PBEsol gives the (112̄0) face of ZnCd₄SSe₄ (R3m) (4.2 Å thick layer) a surface energy per unit area of 0.29 J/m2. WC predicts that the (001) face of Ni₈W (I4/mmm) (7.1 Å thick layer) (remark: doubtful: it includes the strain energy of another functional's geometry) has a surface energy per unit area of 3.24 J/m2. r2SCAN gives the (110) face of GeTe₂ (I4̄2d) (8.2 Å thick layer) (remark: doubtful: it includes the strain energy of another functional's geometry) a surface energy per unit area of 0.47 J/m2. HISS gives the (101̄1) face of In₂Ti₂N (R3̄m) (10.8 Å thick layer) (remark: doubtful: it includes the strain energy of another functional's geometry) a surface energy per unit area of 1.69 J/m2. PET-OMAD-S (machine-learned potential) predicts that the (001) face of HgAuS (C2/m) (6.5 Å thick layer) has a surface energy per unit area of 0.56 J/m2. optB88-vdW gives the (311) face of Rh₃Ru (Pm3̄m) (9.1 Å thick layer) (remark: doubtful: it includes the strain energy of another functional's geometry) a surface energy per unit area of 2.83 J/m2. HSE06 predicts that the (110) surface of Ta3VW4 (P4/mmm) (4.5 Å film) (remark: doubtful: it includes the strain energy of another functional's geometry) has a surface energy per unit area of 3.21 J/m2. r2SCAN predicts that the (110) face of MgSiO₃ post-perovskite (Cmcm) (10.3 Å thick layer) has a surface energy per unit area of 1.61 J/m2. r²SCAN+D3(BJ)-ATM predicts that the (112̄0) face of CuAg₃ (R3̄m) (7.0 Å thick layer) has a surface energy per unit area of 1.30 J/m2. r²SCAN+SOC gives the (110) face of In₈Se (I4/mmm) (16.0 Å thick layer) (remark: doubtful: it includes the strain energy of another functional's geometry) a surface energy per unit area of 0.26 J/m2. PBEsol gives the (10-10) surface of La3AuGa3Ge2 (P-62m) (6.3 Å film) a surface energy per unit area of 0.94 J/m2. PBEsol predicts that the (101) surface of VMoTaO6 (P-421m) (8.3 Å film) has a surface energy per unit area of 1.66 J/m2. r2SCAN predicts that the (001) face of Ta₂Ti₃C₄ (C2/m) (19.6 Å thick layer) has a surface energy per unit area of 2.71 J/m2. r²SCAN+rVV10 predicts that the (112̄0) face of MoTi₃C₄ (R3̄m) (7.6 Å thick layer) has a surface energy per unit area of 3.80 J/m2. r2SCAN gives the (001) face of Al₂GaCa (Pnma) (11.3 Å thick layer) a surface energy per unit area of 0.94 J/m2. r2SCAN predicts that the (110) face of RhNbTaTi (P4mm) (9.0 Å thick layer) has a surface energy per unit area of 2.36 J/m2. r²SCAN+D3(BJ)-ATM predicts that the (112̄0) face of Sn₃P₄ (R3̄m) (10.2 Å thick layer) has a surface energy per unit area of 0.64 J/m2. r²SCAN+SOC predicts that the (100) face of PtRb₂Te₂ (Immm) (4.0 Å thick layer) has a surface energy per unit area of 0.49 J/m2. LDA gives the (11-20) surface of CaAuAs (P63mc) (6.6 Å film) (remark: doubtful: it includes the strain energy of another functional's geometry) a surface energy per unit area of 0.94 J/m2. N12 predicts that the (010) face of Sn₆Au₂NiPd (P2₁/c) (12.8 Å thick layer) (remark: doubtful: it includes the strain energy of another functional's geometry) has a surface energy per unit area of 0.61 J/m2. r2SCAN predicts that the (100) face of NiLaGe (P4/nmm) (8.4 Å thick layer) has a surface energy per unit area of 1.05 J/m2. LDA gives the (001) face of SnMgGe₂O₆ (C2/c) (5.4 Å thick layer) (remark: doubtful: it includes the strain energy of another functional's geometry) a surface energy per unit area of 0.69 J/m2. PBEsol gives the (100) face of Cu₇Ag (I4/mmm) (3.7 Å thick layer) a surface energy per unit area of 1.65 J/m2. HISS gives the (101̄0) face of Ag₆LaSr₂ (P6/mmm) (14.2 Å thick layer) (remark: doubtful: it includes the strain energy of another functional's geometry) a surface energy per unit area of 0.70 J/m2.